First-principles data

Calculations on a neutral Al vacancy in In3AlP2As2 [C2] (32-atom cell, from the pure elements) with r²SCAN+D4 yield a formation energy of 4.76 eV.
Calculations on neutral antisite nickel on the indium sublattice (Ni<sub>In</sub>) in Ti<sub>2</sub>Pd<sub>2</sub>Ni<sub>2</sub>InAl [P-4m2, #115] (32-atom cell, from the pure elements) with optB88-vdW (remark: doubtful: it includes the strain energy of another functional's geometry) yield a formation energy of 0.31 eV.
With r²SCAN+SOC, we obtain for neutral antisite gold on the silver sublattice (Au<sub>Ag</sub>) in Au<sub>4</sub>AgCu<sub>2</sub> [Pbam, #55] (28-atom cell, from the pure elements) (remark: doubtful: it includes the strain energy of another functional's geometry) a formation energy of -0.02 eV.
Calculations on a neutral Te-on-Hg antisite (site 3 of 3) in MgHg3Zn2Te6 [P3m1] (36-atom cell, from the pure elements) with r2SCAN (remark: doubtful: it includes the strain energy of another functional's geometry) yield a formation energy of 1.83 eV.
Calculations on a neutral oxygen vacancy (V<sub>O</sub>) (site 3 of 8) in SrCa<sub>3</sub>Sn<sub>4</sub>O<sub>12</sub> [Pm, #6] (40-atom cell, from the pure elements) with r2SCAN yield a formation energy of 4.79 eV.
With revTPSS, we obtain for a neutral tellurium vacancy (V<sub>Te</sub>) (site 2 of 3) in SnGe<sub>4</sub>S<sub>2</sub>Te<sub>3</sub> [Cm, #8] (30-atom cell, from the pure elements) (remark: doubtful: it includes the strain energy of another functional's geometry) a formation energy of 1.55 eV.
Calculations on a neutral indium vacancy (V<sub>In</sub>) in NaIn<sub>3</sub> [Pm-3m, #221] (32-atom cell, In-rich) with r²SCAN+D3(BJ)-ATM yield a formation energy of 0.60 eV.
With r2SCAN, we obtain for a neutral Cu vacancy (11-fold site) in TiCu2Al3 [Pm] (24-atom cell, from the pure elements) a formation energy of 1.50 eV.